Computed values

Formula & Space group & Case & Functional & Result \\
\hline
h-BN & - & O_N–O_N, at the measured lattice, charge +1, spin 1/2, about Cs symmetry, nucleus: N with 3 B at 1.45 Å, 3.88 Å from the atom with the most spin, mean of 2 alike & PBEsol on HSE06 geometries & isotropic ¹⁴N hyperfine coupling a 1.01 MHz; axial ¹⁴N hyperfine coupling b (A∥ = a + 2b) 0.17 MHz; quadrupole coupling eQVzz/h of ¹⁴N -0.13 MHz; net spin on the atom (in its Voronoi cell) 0.003 electrons \\
wurtzite GaN & P63mc & Be on Ga's site next to Mg on Ga's site, charge -1, spin 1/2, about C1 symmetry, nucleus: N with 1 Be at 1.83 Å and 3 Ga at 1.94 to 1.96 Å, 2.79 Å from the atom with the most spin & PBEsol on HSE06 geometries & isotropic ¹⁴N hyperfine coupling a 10.1 MHz; axial ¹⁴N hyperfine coupling b (A∥ = a + 2b) 5.44 MHz; net spin on the atom (in its Voronoi cell) 0.109 electrons \\